DFT results

Calculations on α-hafnium oxide phosphate (C2/m, no. 12) with DD-r2SCANH with spin-orbit coupling yield an excess of the least direct gap over the band gap by DD-r2SCANH of 0.19 eV.